Simulation summary

1. Mo2Se3Te (R3m), neutral Mo-on-Te antisite, 24-atom cell: r²SCAN+rVV10 mean outward displacement of first-shell atoms from the defect site -0.087 Å, largest displacement of a host atom 0.094 Å
2. RhSnTe (P21/c): DFT (r2SCAN) (remark: doubtful: the gap is so narrow that the bands may be inverted) effective mass of electrons 0.34 m_0
3. Fe-Pd compound FePd<sub>3</sub> (P6<sub>3</sub>/mmc), neutral interstitial B (B<sub>i</sub>), 24-atom supercell: hybrid DFT (HSE06) electronic density of states near the Fermi level (within about 0.4 eV) 0.284 states/eV per atom, electron spin polarization in an energy window around E<sub>F</sub> -26.56 %, M<sub>tot</sub> per cell 27.02 μB, maximum spin magnetic moment on a single atom 3.866 μB
4. ordered Sc<sub>0.1</sub>Ga<sub>0.1</sub>Al<sub>0.8</sub>N (C2/m): GAM formation energy per atom -0.36 eV atom⁻¹